{"compound": "Bi4 S1 Se1 Te4", "space_group": "Pm", "method": "OFR2", "CBM effective mass [m0]": 0.20}
{"compound": "Br1 Cd1 Cl2 Rb1", "space_group": "P4/mmm", "system": "ε = +2% along [001], all other strain components zero", "method": "r2SCAN+D3(BJ)", "CBM effective mass [m0]": 0.25}
{"compound": "R-niobia", "space_group": "C2/m", "experiment": "Nb2O5 (α): electron mass = 4 m_e (oxygen-deficient, n-type, Seebeck effect)", "method": "rev-vdW-DF2", "CBM effective mass [m0]": 0.64}
{"compound": "SnTiO3", "space_group": "Amm2", "method": "DFT (LDA)", "CBM effective mass [m0]": 1.09}
{"compound": "hydrogen chloride", "space_group": "Pnma", "method": "DFT (LDA)", "CBM effective mass [m0]": 0.87}
{"compound": "Cd1 Pb4 Te5", "space_group": "Immm", "method": "DFT-r2SCAN", "CBM effective mass [m0]": 0.17}
{"compound": "SnGeO4", "space_group": "Cmmm", "method": "DFT-r2SCAN", "CBM effective mass [m0]": 0.22}
{"compound": "H6 Ni1 Pb1", "space_group": "R-3m", "method": "DFT-HSE06", "CBM effective mass [m0]": 0.29}
{"compound": "SnGeSTe", "space_group": "Pm", "system": "+1.5% uniaxial strain along [010]", "method": "TM", "remark": "doubtful", "CBM effective mass [m0]": 0.31}
{"compound": "Ca1 Cl6 Li2 Pb1", "space_group": "R3", "system": "[0001] axis strained uniaxially by -3%", "method": "DFT-PBEsol", "CBM effective mass [m0]": 1.02}
{"compound": "Rb2 Sn1 Te4 Zn1", "space_group": "I-42m", "system": "[001] axis strained uniaxially by -1.5%", "method": "sX-LDA", "CBM effective mass [m0]": 0.34}
{"compound": "Ba1 Ge2 Se4 Sr1", "space_group": "P2/m", "method": "DFT-HSE06", "CBM effective mass [m0]": 0.25}
{"compound": "lithium niobate-type magnesium metatitanate", "system": "biaxially strained by +2% in the (0001) plane", "method": "r2SCAN+rVV10", "remark": "doubtful", "CBM effective mass [m0]": 1.96}
{"compound": "C2H12Ga2N2", "space_group": "P21/c", "system": "under 2 GPa", "method": "r2SCAN+D3(BJ)", "remark": "doubtful", "CBM effective mass [m0]": 1.44}
{"compound": "Bi1 Ga1 O6 S1", "space_group": "P312", "method": "DFT (LDA)", "CBM effective mass [m0]": 0.71}
{"compound": "Al3 As6 Ga2 In1", "space_group": "P3m1", "method": "DFT-PBEsol", "remark": "doubtful: the gap is so narrow that the bands may be inverted", "CBM effective mass [m0]": 0.05}
{"compound": "zinc telluride", "space_group": "P6422", "system": "biaxially strained by -3.6% in the (11-20) plane, cell otherwise fixed", "experiment": "unstrained ZnTe (cubic (Td), F-43m): electron mass = 0.12 m_e (single crystal)", "method": "HLE17", "CBM effective mass [m0]": 0.10}
{"compound": "Ba2 Br1 H3", "space_group": "P-3m1", "method": "DFT-HSE06", "CBM effective mass [m0]": 0.52}
{"compound": "C9H5N", "space_group": "P-1", "method": "r2SCAN+rVV10", "remark": "doubtful", "CBM effective mass [m0]": 2.06}
{"compound": "C10H8N2S", "space_group": "P-1", "method": "rVV10", "CBM effective mass [m0]": 2.57}
{"compound": "B1 Ga1 K2 Se4", "space_group": "Ama2", "method": "DFT-PBEsol", "CBM effective mass [m0]": 0.30}
{"compound": "Al4 Si1 Sn1 Te2", "space_group": "I-4", "method": "DFT-r2SCAN", "remark": "doubtful", "CBM effective mass [m0]": 0.36}
{"compound": "Al7 As7 In1 P1", "space_group": "Cm", "system": "under 8 GPa", "method": "GLLB-SC", "remark": "doubtful", "CBM effective mass [m0]": 0.32}
{"compound": "KLiCrO4", "space_group": "I-4", "system": "+1% biaxial strain in the (001) plane", "method": "MGGAC", "CBM effective mass [m0]": 4.81}
{"compound": "ordered Al0.5Ga0.5S", "space_group": "Cm", "system": "cell parameters taken from AlGaSe2", "method": "rVV10", "CBM effective mass [m0]": 0.22}
{"compound": "rock-salt NaF", "space_group": "Fm-3m", "system": "-1.6% biaxial strain in the (001) plane", "method": "DFT-PBEsol", "CBM effective mass [m0]": 0.56}
{"compound": "YVO4", "space_group": "I41/amd", "system": "-1% biaxial strain in the (100) plane", "method": "DFT-r2SCAN", "CBM effective mass [m0]": 1.17}
{"compound": "ordered Cs1.5Rb0.5O", "space_group": "P-4m2", "method": "DFT-PBEsol", "CBM effective mass [m0]": 0.35}
{"compound": "B3 Ga1 N4", "space_group": "Imm2", "system": "under 4 GPa", "method": "rev-vdW-DF2", "CBM effective mass [m0]": 0.43}
{"compound": "Ag3 Ga2 S6 Tl1", "space_group": "I-4", "method": "DFT (LDA)", "remark": "doubtful: the gap is so narrow that the bands may be inverted", "CBM effective mass [m0]": 0.05}
{"compound": "Cu3 K2 P2 Rb1", "space_group": "R-3m", "system": "[11-20] axis strained uniaxially by +1.5%", "method": "DFT-PBEsol", "remark": "doubtful", "CBM effective mass [m0]": 0.39}
{"compound": "Ga4Al3As7", "space_group": "C2", "system": "C2 order with 62% unlike pairs", "method": "mBJ", "CBM effective mass [m0]": 0.12}